formula  symmetry  method  elastic Debye temperature [K]
orthorhombic Sc3CP  Cmcm, orthorhombic  PBEsol  576.9